DFT results

When the reaction RuOF4(g) + Si2Cl6(g) → RuO(SiCl3)F3(g) + SiCl3F(g) is calculated with ωB97X-D3(BJ) (remark: a species has a lower, rearranged form), the entropy of reaction at 298 K and 1 bar is 17.6 J/(mol K) and the ZPE contribution to the enthalpy of reaction is 0.1 kJ/mol. When the gas-phase abstraction Pt(MeCp)(CH3)3 + Br → Pt(MeCp)(CH2)(CH3)2 + HBr is calculated with ωB97X-D3(BJ), the entropy of reaction at 298 K and 1 bar is 28.5 J/(mol K) and the ZPE contribution to the enthalpy of reaction is -20.6 kJ/mol. We ran ωB97X-D3(BJ) on the gas-phase protolysis Ni(tmeda)Cl2 + (CH3)2NNH2 → Ni(CH3N(CH3)NH)(tmeda)Cl + HCl (tmeda: tetramethylethylenediamine) (remark: a ground state's spin is unsure) and found that its entropy of reaction at 298 K and 1 bar is -30.3 J/(mol K) and its ZPE contribution to the enthalpy of reaction is -17.1 kJ/mol. We ran ωB97X-D3(BJ) on the gas-phase ligand exchange TaH3Cp2 + SiH2Cl2 → TaH2Cp2Cl + SiH3Cl and found that its entropy of reaction at 298 K and 1 bar is 0.0 J/(mol K) and its ZPE contribution to the enthalpy of reaction is 0.8 kJ/mol. We ran ωB97X-D3(BJ) on the homogeneous gas reaction in which GaH2(CH3) and AlH3 swap ligands to yield GaH3 and AlH2(CH3) and found that its entropy of reaction at 298 K and 1 bar is 1.1 J/(mol K) and its ZPE contribution to the enthalpy of reaction is -0.4 kJ/mol. We ran ωB97X-D3(BJ) on the gas-phase insertion Co(tmeda)Cl2 + SiF2 → Co(SiClF2)(tmeda)Cl (tmeda: tetramethylethylenediamine) and found that its entropy of reaction at 298 K and 1 bar is -173.4 J/(mol K) and its ZPE contribution to the enthalpy of reaction is 7.4 kJ/mol. When the gas-phase ligand exchange Sb(N(CH3)2)3 + AlH3 → SbH(N(CH3)2)2 + AlH2(N(CH3)2) is calculated with ωB97X-D3(BJ), the entropy of reaction at 298 K and 1 bar is 24.4 J/(mol K) and the ZPE contribution to the enthalpy of reaction is 7.0 kJ/mol. We ran ωB97X-D3(BJ) on the gas-phase abstraction Cu(iPr-amd) + OH → Cu(CH3CH(CH3)NC(CH3)NC(CH3)CH3) + H2O (iPr-amd: N,N'-diisopropylacetamidinate) and found that its entropy of reaction at 298 K and 1 bar is 7.6 J/(mol K).